First-principles data

Pt3NiSiGe3 (space group Pm) / PBE / near-Fermi-level density of states (DOS, window half-width ≈ 0.4 eV) 0.320 states/eV per atom
InGaN2 (space group I-42d), (110) surface, 6.8 Å film / MACE-MPA-0 (machine-learned potential) / surface energy σ 1.36 J m⁻²
Ni3TeO6 (space group R3), Nb substituting for Te, 1 in 4 / r²SCAN (remark: not the ground state) / calculated HOMO-LUMO gap 0.000 eV
MgTaNbO₆ (space group P-42₁m), W substituting for Nb (WNb), 1 in 4 / r²SCAN (remark: doubtful: differences from other cells or methods may come from unequal k-meshes, smearings or other settings) / max. atomic spin moment m_s 0.233 μB
BiSbSe₃ (space group R3m), 2D slab, 3 layers / HSE06 (remark: doubtful) / E_vac − E_VBM 5.64 eV
fcc palladium / WC (remark: doubtful) / near-Fermi-level density of states (DOS, window half-width ≈ 0.4 eV) 1.644 states/eV per atom
TiNi₃Al₂ (space group P-3m1), (11-20)-oriented surface, 6.1 Å film / PBEsol / vacuum work function 4.64 eV
Al₈AsP₃Sb₄ (space group R3m) / rSCAN / electron band mass 0.27 m₀